{"compound": "Ti2VMo5", "space_group": "I4/mmm", "system": "neutral Ti-on-Mo antisite (next to 8 Mo), 32-atom cell", "method": "LDA", "N(E) within ~0.4 eV of EF [states/eV per atom]": 1.129}